DFT results

| crystal | system | functional | remark | core-level Cl 2p3/2 binding energy (from the vacuum level of the adsorbate-free surface, calibrated to one measured line) [eV] |
|---|---|---|---|---|
| clean wurtzite ZnO(10-10) | Cl atom (bonded to 2 Zn of the surface) of reacted MoO2Cl2 (split into ClMoO2 (on O and Zn) and Cl (on Zn)), adsorbate coverage of 0.75 per nm² | r²SCAN ΔSCF on r²SCAN+rVV10 geometries | its lab check passed, but had no case like this; other products may be lower | 203.62 |
| clean, dimerized Si₀.₅Ge₀.₅(100) with p(2x2) dimer buckling | Cl atom (bonded to Hf, and to Si of the surface; one of 2 alike) of intact adsorbed HfCl4, adsorbate coverage of 0.82 per nm² | HSE06 ΔSCF on r²SCAN+rVV10 geometries | its lab check passed, but had no case like this; one random arrangement of the alloy | 204.69 |
| β-Si₃N₄(10-10) (4.5 NH₂/nm², 4.5 NH/nm²) | Cl atom (bonded to Al; accepting an H bond from N; one of 3 alike) of intact adsorbed AlCl3, adsorbate coverage of 0.76 per nm² | PBEsol ΔSCF on r²SCAN+rVV10 geometries | its lab check passed, but had no case like this | 202.50 |
| pristine monoclinic HfO₂(001) | Cl atom (bonded to Zr, and to Hf of the surface; one of 2 alike) of intact adsorbed ZrCl4, adsorbate coverage of 0.95 per nm² | HSE06 ΔSCF on r²SCAN+rVV10 geometries | its lab check passed, but had no case like this; the surface is metastable, as it has a lower form; partly dissociated, with a bond stretched by over 18%; a bond of the surface opens | 204.16 |
| hydroxyl-covered monoclinic ZrO₂(001) with a bridging OH density of 7.5 × 10¹⁴ cm⁻² | Cl atom (in AlCl2; bonded to Al, and to Zr of the surface; accepting an H bond from O) of the adsorbed product of the step O-H* + AlCl3 → O-AlCl2* + HCl, adsorbate coverage of 0.93 per nm² | HSE06 ΔSCF on r²SCAN+rVV10 geometries | its lab check passed, but had no case like this; the product may have lower forms | 203.59 |